We ran DFT-LDA on BiNaSeTe (space group P3m1, #156) (P3m1 ordering, 67% unlike pairs) (remark: doubtful: it includes the strain energy of another functional's geometry) and found that its E − E(P3m1 order, 33% unlike pairs) is -11.77 meV per atom.
We ran GGA-PBE on ordered Mg₀.₂Zn₀.₈O (space group Cm, #8) and found that its effective mass of electrons is 0.19 m₀.
We ran GGA-PBEsol on Ni2GeSi (space group Pmc21) (+2.4% biaxial strain in the (001) plane) and found that its density of states within about 0.2 eV of the Fermi energy is 0.317 states/eV per atom, its total energy per atom referenced to zero strain is 10.80 meV per atom and its mean in-plane stress (negative in compression) is 5.687 GPa.
We ran optB88-vdW on ordered MoS₀.₂₅Se₁.₇₅ (space group P3m1, #156) (under biaxial strain of +1.6% in the (0001) plane) and found that its effective mass of electrons is 0.70 m₀.
When BGaInN₃ (space group P3m1, #156) is calculated with HSEsol, the theoretical min. direct gap is 1.832 eV.
When Ti3Pt3GeSi2 (space group P-62m) (-1% biaxial strain in the (0001) plane) is calculated with GGA-PBEsol, the average volume per atom is 14.8 A^3/atom.
When CSi₉ (space group Cm, #8) (-3.6% uniaxial deformation along [001], cell otherwise fixed) is calculated with Tersoff (force field), the total energy per atom referenced to zero strain is 16.86 meV per atom and the uniaxial stress (tension positive) is -8.742 GPa.
When KLiNb2O6 (space group R3m) is calculated with r²SCAN, the heat of formation is -2.40 eV atom⁻¹.
When ThB12 (space group Fm-3m) (at 10 GPa) is calculated with vdW-DF-cx, the density of states within about 0.4 eV of the Fermi energy is 0.126 states/eV per atom.
When BGaO₂S (space group Ima2, #46) ([010]–[001] shear strain: +1.2%) is calculated with r²SCAN (remark: doubtful), the hole eff. mass (directional harmonic avg.) is 3.090 m₀.
We ran DFT-LDA on Cl₆Cs₂LaNa (space group P4/mmm, #123) (at 8 GPa) and found that its theoretical min. direct gap is 3.718 eV.
When BiIn₃O₆ (space group R3, #146) (under biaxial strain of -1.2% in the (112̄0) plane) is calculated with GGA-PBE, the total energy per atom referenced to zero strain is 2.620 meV per atom and the mean in-plane stress (negative in compression) is -2.285 GPa.
Experimentally, AgLi (Pm-3m) has a density of 5.99 g/cm³ (CsCl type) and a = 3.17 Å (β, cP2). When CsCl-type AgLi is calculated with GGA-PBE, the density ρ is 5.949 g/cc, the mean nearest-neighbour (NN) spacing is 2.751 Å, the a is 3.176 Å and the Li-site bond length averaged over the 8 nearest neighbours is 2.751 Å.
We ran GGA-PBEsol on B6P5N (space group Cm) (+1.5% shear strain between [100] and [010]) and found that its hole eff. mass (directional harmonic avg.) is 0.311 m₀, its total energy per atom referenced to zero strain is 1.357 meV per atom and its shearing stress (τ) is 2.762 GPa.
When As₂CoCr (space group Pmc2₁, #26) is calculated with SCAN, the net magnetic moment μ is 0.52 μB/atom.
When NaLuO2 (space group I41/amd) is calculated with RPBE, the minimum optical phonon frequency ω_min at the Γ point (imaginary modes negative) is -65.04 cm-1.
We ran GGA-PBE on tetragonal LaOCl (space group P4/nmm) (+4.5% biaxial strain in the (100) plane, other dimensions held) and found that its mean nearest-neighbour (NN) spacing is 2.690 Å, its shortest O–neighbor distance in the first coordination shell is 2.381 Å and its longest O–X distance (X = first-shell neighbor) is 2.468 Å.
We ran GW (G₀W₀@PBE) on LiOH (space group P4/nmm) (+2% biaxial strain in the (001) plane) and found that its theoretical min. direct gap is 7.400 eV.
When Ga₂InP₃ (space group Imm2, #44) (at 2 GPa) is calculated with HSE06@PBE, the theoretical min. direct gap is 2.292 eV.
When Ag₃CdNiSe₄ (space group P4̄3m, #215) (antiferromagnetic order between adjacent (110) planes) is calculated with GGA-PBEsol (remark: doubtful: it includes the strain energy of another functional's geometry), the total energy minus that of the run with ferromagnetic starting moments is 1.12 meV per Ni atom.
We ran DFT-LDA on NbO₆Pb₂Ru (space group P4/mcc, #124) (remark: doubtful: it includes the strain energy of another functional's geometry) and found that its energy relative to the I4/m ordering is 17.24 meV per atom.
When C₄Mo₃Nb₃ (space group P4mm, #99) (at 5 GPa) is calculated with LAK, the density of states within about 0.2 eV of the Fermi energy is 0.443 states/eV per atom.
We ran GGA-PBE on Al3NP2 (space group P3m1) (+3% biaxial strain in the (0001) plane) and found that its average volume per atom is 18.0 A^3/atom.
We ran MACE-MPA-0 (machine-learned potential) on CdGaInTe₄ (space group P222, #16) and found that its average volume per atom is 35.7 A^3/atom.